First-principles data

Formula & Space group & Case & Functional & Remark & Result \\
\hline
PtAl2 & Fm-3m & free-standing 1.14 nm diameter [110] nanowire, 25 atoms per repeat, as Al16Pt9 & r2SCAN & - & share of the bulk's bonds lost in the ideal cut (bonds of up to 3.07 Å) 22 %; share of undercoordinated atoms in the ideal cut 72 % \\
clean (100) face of germanium with p(2×2)-ordered buckled dimers & - & band of the symmetric C-H stretch of CH3 bonded to N (one mode per cell) at the reacting site after the step SiMe3(NMe2) → SiMe3* + NMe2*, 1.3 nm² cell & PBEsol & not checked against measurements; the product may have lower forms; rough, from few k-points & infrared intensity (per cell, summed over both in-plane directions) 120 km/mol \\
alpha-Ta & - & S_Ta defect & PBEsol & this method missed its lab check & relaxation volume -1.7 Å³; slope of the formation energy with tensile biaxial strain in the (110) plane (minimum over orientations) 14 meV/%; slope of the formation energy with tensile biaxial strain in the (110) plane (maximum over orientations) 24 meV/%; slope of the formation energy with tensile strain under uniaxial stress along [100] (minimum over orientations) -3 meV/%; slope of the formation energy with tensile strain under uniaxial stress along [100] (maximum over orientations) 10 meV/% \\
gaseous RuH(CH3O)(acac)2(CO) & - & acac: acetylacetonate & ωB97X-D3(BJ) & a species has a lower, rearranged form & dipole moment 0.89 D \\
elementary step CCCO* + * → C2* + CO* on Rh(100) & - & - & optB88-vdW//rev-vdW-DF2 & not checked against measurements & reaction energy (each species adsorbed separately) -0.42 eV \\
AlN & P63mc & cleavage through a sheet of Si on Al sites in the (10-10) plane, wurtzite structure, 1.62 Si per nm² or 1 per 4 primitive cells of the plane, neutral cell, cut between atomic planes 1.79 Å apart, with Al and N outermost on both sides & r2SCAN & not checked against measurements & change in the rigid work of separation per Si atom (from the pure crystal's) -2.90 eV; peak traction (in rigid separation) 41.1 GPa; relative change in the peak traction (from the pure crystal's) -7.7 % \\
4H-SiC(0001) with one Si–H bond at every outermost Si atom & - & band of the Si-H stretch of SiH bonded to three C (4 modes per cell) at the reacting site after the step Si-H* + Hf(NMe2)4 → Si-Hf(NMe2)3* + HNMe2, 1.0 nm² cell & PBEsol & the product may have lower forms & mean length of the stretching bonds 1.511 Å \\
Si(100)-(2×1):Cl with Cl–Si–Si–Cl dimers & - & surface Si atom (bonded to 3 Si, and to C of the adsorbate; 1.9 Å below the adsorbate-free surface's top heavy atom) beside reacted ZnMe2 (split into CH3ClZn (with Cl from the slab, with no bond to the surface) and CH3 (on Si)), coverage 0.85 per nm² & r2SCAN ΔSCF on r2SCAN+rVV10 geometries & its lab check passed, but had no case like this; other products may be lower & core-level Si 2p3/2 binding energy (from the vacuum level of the adsorbate-free surface, calibrated to one measured line) 105.08 eV; core-level Si 2p3/2 binding-energy shift (relative to the substrate's own line) 0.16 eV; initial-state part of the Si 2p3/2 shift (relative to the substrate's own line) -0.07 eV; final-state (screening) part of the Si 2p3/2 shift (relative to the substrate's own line) 0.23 eV \\
monoclinic HfO2 & P21/c & In on Hf's site next to interstitial Cu, charge +1, spin 1/2, about C1 symmetry, nucleus: O with 1 Cu at 1.90 Å, 2 Hf at 2.09 to 2.17 Å and 1 In at 2.25 Å, 1.9 Å from the atom with the most spin & HSE06 & - & net p spin on the atom (in its PAW sphere) 0.077 electrons \\
amorphous In-Ga-Zn oxide (In:Ga:Zn = 1:4:1) & - & O atom (bonded to 3 Ga; 1.99 Å from the defect) at an O vacancy holding one H (charge -1; as H on metal; the missing O was bonded to 1 In and 3 Ga; nearest metals Ga at 1.8 Å, Ga at 2.0 Å, In at 2.5 Å, Ga at 2.5 Å and Ga at 3.1 Å) & r2SCAN & such values missed their lab check; a learned potential made the glass; metals trap two of the electrons, and in HSE06 such forms are almost never as stable as charge +1 & quadrupole coupling C_Q of ¹⁷O 5.14 MHz; field-gradient asymmetry η 0.58 \\
the reactant complex of the gas-phase ligand exchange Pt(CH3)3Cp + AlCl3 → Pt(CH3)2CpCl + Al(CH3)Cl2 & - & singlet & r2SCAN-D4//ωB97X-D3(BJ) & not checked against measurements & enthalpy at 298 K relative to the separated reactants -98.1 kJ/mol \\
RuSi & Pm-3m & in tension along [210], other stresses relaxed & r2SCAN & - & lowest phonon frequency (over a small supercell's wavevectors without the translations, negative if imaginary, at 5% tensile strain) 2.96 THz \\
amorphous In-Ga-Zn-O (In:Ga:Zn = 5:1:3) & - & Ga atom (bonded to 5 O; 3.63 Å from the defect) at interstitial H (charge +1; as a hydroxyl; nearest metals Zn at 2.3 Å, Zn at 2.4 Å, Zn at 2.6 Å, In at 2.8 Å and Zn at 3.0 Å) & r2SCAN & such values missed their lab check; a learned potential made the glass & quadrupole coupling C_Q of ⁷¹Ga 12.4 MHz; field-gradient asymmetry η 0.51 \\
bare (100) surface of MgO & - & ordered monolayer of the carboxylic acid C7H6O2 (R-COOH → RCOO* + H*, R = phenyl, H* on a surface anion), 4.55 molecules per nm², 2 per cell & optB88-vdW on rev-vdW-DF2 geometries & not checked against measurements & reaction energy per molecule (from the uncoated surface and the gas, negative if favourable) -1.99 eV \\
amorphous Al3O3N & - & reaction Al-O + HCl → Al-Cl + H-O of one molecule with one Al-O bond, at one 1.72 Å bond picked as typical, with the attacked Al bonded to 3 O and 1 N, and the leaving O to 3 Al at angles of 109° and 144° to the bond & r2SCAN+rVV10 & this method missed its lab check on reaction energies; a learned potential made the glass; other bonds change too; the search is unsure in glasses with a metal; the molecule falls apart with no barrier; the attacked bond doesn't fully break & free energy of reaction (each gas at 1 bar, 25 °C) 3.34 eV; free energy of reaction (each gas at 1 bar, 400 °C) 3.96 eV; free energy of reaction (each gas at 1 bar, 900 °C) 4.77 eV \\
wurtzite OZn & - & S_O-Cu_Zn, charge +2, spin 1/2, about C1 symmetry & DD-PBE0 on HSE06 geometries & - & net spin on all the Cu atoms 0.55 electrons; net spin on all the O atoms 0.23 electrons; net spin on all the S atoms 0.19 electrons; net spin on all the Zn atoms 0.03 electrons \\
solution equilibrium [Hf(OH)6]^2- + C2H4O3 <=> [Hf(C2H2O3)(OH)4]^2- + 2 H2O with water as the solvent & - & ligand, in any protonation state: glycolate & r2SCAN-D4/SMD//B3LYP-D4 with 12 explicit outer waters & not checked against measurements, and ωB97M-V/SMD's mean absolute error on binding constants is 2.5 log units; a structure keeps a stray imaginary mode & log10 of the equilibrium constant at 25 °C 10.3 \\
aqueous GaCl2(H2O)-SbH2 + H3PO4 reaction (Ga–Sb cleavage, GaSb cluster model) & - & 3 further explicit waters, etchant at 1 mol/L, a path on which the metal first binds the new group & r2SCAN-D4/SMD//B3LYP-D4 & this method missed its lab check; includes the metal's uptake of water; the metal may hold too few waters & Gibbs energy of the reactant complex relative to the separated reactants (25 °C) 1.8 kJ/mol; Gibbs energy of the first transition state relative to the separated reactants (Ga-O forms, Ga-O breaks and 2 H transfers, 25 °C) 24.8 kJ/mol; Gibbs energy of the first intermediate relative to the separated reactants (with the bond whole and a new group other than water on the metal, 25 °C) -23.8 kJ/mol; Gibbs energy of the second transition state relative to the separated reactants (2 H transfers, 25 °C) 55.1 kJ/mol; Gibbs energy of the second intermediate relative to the separated reactants (with the bond whole and a new group other than water on the metal, 25 °C) 26.2 kJ/mol; Gibbs energy of the third transition state relative to the separated reactants (Ga-O forms and Ga-Sb breaks, 25 °C) 49.1 kJ/mol \\
perovskite SrTiO3:Ba,Zr (4 Ba_Sr + 4 Zr_Ti per 8 f.u.) & - & one quasi-random cell, stress-free, space group P1 & HSE06 on r2SCAN+rVV10 geometries & not checked against measurements & calculated band gap 4.18 eV \\
cubic O3Y2 & Ia-3 & H_i-Al_Y, charge +1, on the Y site with 6 O at 2.25 to 2.33 Å, atom: O with 1 H at 0.99 Å, 3 Y at 2.34 to 2.46 Å, 1 Al at 2.79 Å and 1 O at 2.79 Å, 1.0 Å from the defect & HSE06 ΔSCF on r2SCAN geometries & such values missed their lab check & core-level O 1s binding-energy shift (relative to the perfect crystal) 2.17 eV \\
Si-Si bond cleavage in Si(SiH3)F2-SiH3 (a cluster model of silicon) by OH⁻ in aqueous solution & - & 2 further explicit waters, etchant at 1 mol/L, associative path & PBE0-D3(BJ)/SMD//B3LYP-D4 & this method missed its lab check; the change with temperature is unreliable & log10 of the Eyring rate per bond in s⁻¹ (80 °C, 1 mol/L of etchant) 6.0 \\
non-crystalline In-Zn oxide of metal composition In:Zn = 2:1 & - & O atom (bonded to 3 In; 3.77 Å from the defect) at an O vacancy (charge +2; the missing O was bonded to 3 In; nearest metals In at 1.9 Å, In at 2.2 Å, In at 2.5 Å, In at 3.0 Å and In at 3.2 Å) & LAK on r2SCAN geometries & such values missed their lab check; a learned potential made the glass & quadrupole coupling C_Q of ¹⁷O 5.42 MHz \\
Sb adatom on Ni(111) & - & - & transition-state theory on RPBE & the same calculation in r2SCAN+rVV10 missed its lab check on barriers; only a scale, as the barrier is under 3 kT & rate per path of hopping in the easiest direction (25 °C) 9.5e+10 s⁻¹; rate per path of hopping in the easiest direction (100 °C) 1.7e+11 s⁻¹; rate per path of hopping in the easiest direction (250 °C) 3.2e+11 s⁻¹; rate per path of hopping in the easiest direction (400 °C) 4.5e+11 s⁻¹ \\
Sr-W co-doped m-HfO2 (P21/c), 6.25 cat% Sr and 6.25 cat% W & - & stress-free, one quasi-random Hf28Sr2W2O64 cell & LDA & not checked against measurements & calculated band gap (counting any defect levels) 2.41 eV \\